Computed values

## Pb4CaBa in Pnma, No. 62
HSE06 hybrid DFT results
remark: doubtful: the cell and its end members may not have kept one structure
energy of mixing from BaPb2 and CaPb2 in the Pnma structure: 25.09 meV/atom